Simulation summary

Q: What does SCAN give for Ti2WMoSe4Te3S (Pm) (remark: doubtful: it includes the strain energy of another functional's geometry)?
A: The energy of mixing from W3MoSe4Te3S and Ti3MoSe4Te3S in the Pm structure is 24.78 meV/atom.